hybrid DFT (HSE06) run on monoclinic GaInN2 (Pm), scandium dopant on an indium site (ScIn) (site 2 of 3), site fraction 1/6 finished: substitution energy E_sub = -3.6 eV
DFT (r2SCAN) run on tetragonal AgCu2S4Sb (I-42m), neutral vacancy on the silver sublattice (VAg), 32-atom supercell, referenced to the pure elements finished: formation energy E_f = 0.6 eV
DFT (r2SCAN) run on trigonal AlIn3N2P2 (P3m1), neutral vacancy on the phosphorus sublattice (VP) (next to 3 Al and 1 In), supercell of 32 atoms finished: average displacement of first-nearest-neighbor atoms away from the defect site = -0.023 Å, maximum atomic displacement in the host lattice = 0.168 Å
DFT (r2SCAN) run on ZrVMo2N4 (P2/m) finished: density of states within about 0.4 eV of the Fermi energy = 0.448 states/eV per atom
HSE06+D3 run on rhombohedral Bi2MgTe4 (R-3m) finished: calculated minimum vertical band gap = 1.183 eV, mh* (harmonic average over directions) = 0.390 m₀
HSE12 run on (0001)-oriented hexagonal Ag3MgZn3 surface (P63/m), 9.0 Å thick finished: density of states within about 0.2 eV of the Fermi energy = 0.346 states/eV per atom
hybrid DFT (HSE06) run on (110)-oriented tetragonal Si6VW2 surface (I4/mmm), 6.7 Å thick (remark: doubtful: it includes the strain energy of another functional's geometry) finished: specific surface energy = 2.5 J m-2
DFT (PBEsol) run on monoclinic As4Ga8PSb3 (Cm), neutral vacancy on the arsenic sublattice (VAs) (site 4 of 4), 32-atom supercell, referenced to the pure elements finished: formation energy E_f = 2.7 eV
DFT (r2SCAN) run on tetragonal AlFeGa4 (I4/mcm), germanium dopant on an aluminum site (GeAl), site fraction 1/4 (remark: doubtful: it includes the strain energy of another functional's geometry) finished: substitution energy E_sub = 0.5 eV
HSEsol run on (110)-oriented tetragonal Cr4VW3 surface (P4/mmm), 8.4 Å thick finished: calculated band gap = 0.0 eV
HSE06+D3 run on rhombohedral Cl2HLa (R3m), ultrathin sheet, 3 monolayers (remark: doubtful) finished: electron affinity = 2.6 eV
DFT (r2SCAN) run on tetragonal GaIr4Sc5 (P4/mmm), neutral gallium antisite on the iridium site (GaIr) (site 1 of 2), 40-atom supercell, referenced to the pure elements (remark: doubtful: it includes the strain energy of another functional's geometry) finished: formation energy E_f = 1.1 eV
DFT (r2SCAN) run on orthorhombic BPd2 (Pnnm), zinc dopant on a palladium site (ZnPd), site fraction 1/16 finished: density of states within about 0.4 eV of the Fermi energy = 0.234 states/eV per atom
DFT (PBEsol) run on Ba3In2WO9 (P-3m1), neutral Ba vacancy (site 2 of 2), 45-atom cell, from the pure elements finished: formation energy E_f = 8.1 eV
DFT (PBEsol) run on hexagonal Al6Ba5 (P-6m2), rubidium dopant on a barium site (RbBa) (5-fold site), site fraction 1/15 finished: density of states within about 0.4 eV of the Fermi energy = 0.659 states/eV per atom
DFT-LDA run on Hf2IrO8Ti, (010) surface slab, t_film ≈ 10 Å, surface ∥ parent {110}_tet, S replacing the outermost O (remark: doubtful: the smearing may have much effect on the result) finished: density of states within about 0.2 eV of the Fermi energy = 0.484 states/eV per atom, electron spin polarization in an energy window around EF = -10.03 %, largest single-site spin moment (m_max) = 0.194 Bohr magnetons
r²SCAN+D3(BJ)+SOC run on tetragonal CdHg2MgSe4 (I-42m) finished: calculated largest Eg near the Fermi energy = 0.553 eV, calculated occupied-unoccupied gap = 0.553 eV
DFT (PBEsol) run on rhombohedral AgCaF3 (R3c) finished: lowest ω_opt(Γ) (< 0 if imaginary) = 54.09 cm⁻¹
hybrid DFT (HSE06) run on tetragonal Cd4HgSeTe4 (I-4) finished: calculated largest Eg near the Fermi energy = 1.145 eV, calculated occupied-unoccupied gap = 1.145 eV
DFT-LDA run on Mo4Nb, (010) surface slab, thickness ≈ 9 Å, indexed as {110} in the underlying cubic cell, Re substituted for the outermost Mo finished: workfunction = 4.8 eV
DFT (r2SCAN) run on hexagonal CuSbSr (P63/mmc), lutetium dopant on a strontium site (LuSr), with 12.5% lutetium finished: length of lattice vector a = 4.481 Å, lattice parameter c = 8.764 Å, average bond length at the dopant site (12 nearest neighbors) = 3.304 Å, atomic volume change ΔΩ/Ω0 = -2.895 %
DFT (PBEsol) run on rhombohedral As7PSc3Y5 (R3m) finished: bulk modulus K = 87 GPa
DFT (r2SCAN) run on Ge5S2Se2Te (Cm), neutral Se vacancy (site 2 of 2), 30-atom cell, from the pure elements (remark: doubtful: it includes the strain energy of another functional's geometry) finished: formation energy E_f = 1.9 eV
r²SCAN+SOC run on Sc5Sb4Se (Immm), neutral Sb-on-Sc antisite (site 2 of 3), 30-atom cell, from the pure elements (remark: doubtful: it includes the strain energy of another functional's geometry) finished: formation energy E_f = 3.6 eV
hybrid DFT (HSE06) run on (11-20)-oriented rhombohedral Pd4ScSn2Y surface (R-3m), 9.3 Å thick finished: calculated band gap = 0.0 eV
rev-vdW-DF2 run on tetragonal Pt5Rh (P4/mmm) finished: density of states within about 0.4 eV of the Fermi energy = 1.516 states/eV per atom
DFT (PBEsol) run on InTe, neutral vacancy on the indium sublattice (VIn) in a sheet, 36-atom cell, In-rich growth conditions finished: formation energy E_f = 1.5 eV
PET-OMat-S (machine-learned potential) run on hexagonal Al3NiSc3Si2 (P-62m) finished: cell volume per atom = 17 Å³/atom
SevenNet-0 (machine-learned potential) run on tetragonal GeN4SnZn2 (I-4), indium dopant on a zinc site (InZn) (site 1 of 2), site fraction 1/8 finished: substitution energy E_sub = 0.4 eV
r²SCAN0 run on monoclinic AuK2Na3O4 (C2/m), calcium dopant on a potassium site (CaK), site fraction 1/6 (remark: doubtful: the k-mesh, or the interpolation on it, may be too coarse) finished: calculated occupied-unoccupied gap = 0.631 eV
DFT-LDA run on monoclinic PbS4Tl2Zr (C2/c) finished: calculated largest Eg near the Fermi energy = 0.738 eV, calculated occupied-unoccupied gap = 0.738 eV
DFT (r2SCAN) run on (0001)-oriented rhombohedral Co2Fe2Ge surface (R-3m), 12.4 Å thick finished: net magnetic moment μ = 1.7 Bohr magnetons per atom